crystal  symmetry  system  functional  remark  principal component of A(¹⁷O) with the smallest absolute value [MHz]  intermediate-magnitude principal value of the ¹⁷O hyperfine tensor [MHz]  largest-magnitude principal value of the ¹⁷O hyperfine tensor [MHz]  core-polarisation term of the isotropic ¹⁷O HFCC [MHz]
hexagonal La2O3  -  Y–H complex (Y_La–H_i), charge 0, spin 1/2, about Cs symmetry, nucleus: O with 4 La at 2.35 to 2.43 Å and 1 H at 2.48 Å, 2.48 Å from the atom with the most spin  HSE06  this charge is never the stable one  -1.82  -1.89  -29.3  7.81
baddeleyite-type HfO2  -  Nb–Si complex (NbHf–SiHf), charge -1, spin 1, about C1 symmetry, nucleus: O with 2 Hf at 2.01 to 2.07 Å and 1 Nb at 2.15 Å, 2.15 Å from the atom with the most spin  HSE06  -  -1.49  2.84  5.54  1.39
beta-Ga2O3  C2/m  Al on Ga's site next to Zn on Ga's site, charge 0, spin 1/2, on the Ga site with 4 O at a mean 1.84 Å and the Ga site with 6 O at a mean 2.00 Å, about C1 symmetry, nucleus: O with 3 Ga at 1.86 to 2.00 Å, 2.45 Å from the atom with the most spin  HSE06  -  -8.95  -9.02  -107  28.0
periclase (MgO)  -  Sc–Sc complex (ScMg–ScMg), charge +1, spin 1/2, about D2h symmetry, nucleus: O with 6 Mg at 2.09 to 2.10 Å, 4.71 Å from the atom with the most spin, mean of 2 alike  HSE06  -  -1.76  -1.79  -2.56  0.10
HfZrO4  No. 7  Al–Ti complex (AlZr–TiHf), polar orthorhombic phase, Hf and Zr in alternate (001) planes, charge 0, spin 1/2, about C1 symmetry, nucleus: O with 1 Al at 1.98 Å, 1 Zr at 2.03 Å and 1 Hf at 2.14 Å, 2.47 Å from the atom with the most spin  HSE06  a lower, rearranged state exists  -1.59  -1.93  -47.3  12.7
α-Al2O3  -  C–vacancy complex (CAl–VAl), charge 0, spin 1, about C1 symmetry, nucleus: O with 3 Al at 1.87 to 1.94 Å, 9.36 Å from the atom with the most spin  HSE06  the ground state is unsure  35.1  35.5  -148  51.1
monoclinic ZrO2  No. 14  Rh dopant on a Zr site (RhZr), charge 0, spin 1/2, about C1 symmetry, nucleus: O with 1 Rh at 1.97 Å and 2 Zr at 2.17 to 2.21 Å, 1.97 Å from the atom with the most spin  HSE06  -  8.28  10.7  -44.4  13.7
zincite (ZnO)  -  S–vacancy complex (SO–VO), charge +1, spin 1/2, about Cs symmetry, nucleus: O with 4 Zn at 1.93 to 1.99 Å, 3.49 Å from the atom with the most spin, mean of 2 alike  HSE06  this charge is never the stable one  -16.0  -16.1  -32.3  4.21
α-quartz SiO2  No. 154  interstitial K atom (K_i), charge 0, spin 1/2, about C1 symmetry, nucleus: O with 2 Si at 1.59 to 1.72 Å and 1 K at 2.46 Å, 1.72 Å from the atom with the most spin  HSE06  this charge is never the stable one  -22.4  -22.7  -30.3  1.41
quartz-type GeO2  -  Hf–N complex (HfGe–NO), charge +1, spin 1, about C1 symmetry, nucleus: O with 2 Ge at 1.73 to 1.74 Å, 2.7 Å from the atom with the most spin  HSE06  -  -6.30  -7.72  -13.0  1.51
rutile TiO2  P42/mnm  Ni on Ti's site, charge -1, spin 1/2, about C2h symmetry, nucleus: O with 2 Ti at 1.87 to 2.02 Å and 1 Ni at 1.91 Å, 1.91 Å from the atom with the most spin, mean of 4 alike  HSE06  -  -0.65  -12.5  -12.6  -4.96